Computed values

[r2SCAN+rVV10] Hf3P4 (space group P4/mmm, tetragonal): magnetization M = 0.00 μB/atom
[r2SCAN meta-GGA] WSi3 (space group I4/mmm, tetragonal): magnetization M = 0.00 μB/atom
[r2SCAN meta-GGA] Pt6BiO8 (space group Pm-3, cubic): magnetization M = 0.00 μB/atom
[r2SCAN+U] ZrFe2Ag2O5 (space group C2/m, monoclinic): magnetization M = 0.00 μB/atom
[r2SCANh] Na2HfS3 (space group Fddd): magnetization M = 0.00 μB/atom
[r2SCAN+rVV10] MgBaTe2 (space group I4/mcm, tetragonal): magnetization M = 0.00 μB/atom
[r2SCAN+rVV10] MnCoAsF (space group Pmm2) (remark: the magnetic order is undecided): magnetization M = 0.10 μB/atom
[r2SCAN meta-GGA] IrBa2O3N (space group Immm, orthorhombic): magnetization M = 0.00 μB/atom
[r2SCAN meta-GGA] GeSi2N4 (space group P-3, trigonal): magnetization M = 0.00 μB/atom
[r2SCAN meta-GGA] FeCoNi2B2 (space group Fmm2) (remark: the magnetic order is undecided): magnetization M = 0.70 μB/atom
[r2SCAN+U] Lu2NiO4 (space group P-1): magnetization M = 0.00 μB/atom
[r2SCAN meta-GGA] Ta4Si (space group Ccce, orthorhombic): magnetization M = 0.00 μB/atom